Calculated properties

| crystal | space group | theory | remark | formation energy [eV/atom] |
|---|---|---|---|---|
| C4 V1 W1 Zr2 | R-3m | N12 | - | -0.51 |
| Co2 Cu1 Mo1 | I4/mmm | r2SCAN | - | 0.20 |
| C2 Ti3 | P-3m1 | OFR2 | - | -0.89 |
| Fe3 Mn1 | P6₃/mmc | OFR2 | doubtful | 0.12 |
| Mo2WSi3C6 | P3m1 | HSE06 | doubtful: it includes the strain energy of another functional's geometry | 0.20 |
| C3 Nb4 V1 | P6₃/mmc | MACE-MPA-0 (machine-learned potential) | - | -0.40 |
| Ag2 Al1 Ga1 O4 | R-3m | MACE-MPA-0+D3(BJ) (machine-learned potential) | - | -1.77 |
| Sn4 V1 | I-42m | optPBE-vdW | doubtful: it includes the strain energy of another functional's geometry | 0.09 |
| Pd1 Pt1 Si2 | P4/mmm | RPA@r2SCAN | doubtful: it includes the strain energy of another functional's geometry | -0.17 |
| C3 Si2 | Imma | PBEsol | - | 0.46 |
| C1 Si8 Sn5 | R3m | r2SCAN | - | 0.41 |
| Ag5 Si3 | C2/m | r2SCAN | - | 0.28 |